AgHoO2 (R-3m) was studied in HSE06 (remark: not the ground state), where its magnetization M equals 1.00 μB/atom.
Within PBEsol, the barium strontium oxide BaSr$_3$O$_3$ (Imm2, no. 44) (+0.5% (001) biaxial strain) is found to have a strain energy E$_s$ of 0.110 meV per atom and a mean in-plane stress (negative in compression) of 0.154 GPa.